Calculated properties

Compound	Space group	Method	EF − EV at the p-type doping limit [eV]	E_CBM − E_pin for n-type doping [eV]
BaZnS2	Pnma	the study of doping limits (r2SCAN, against HSE06's band edges)	0.02	0.36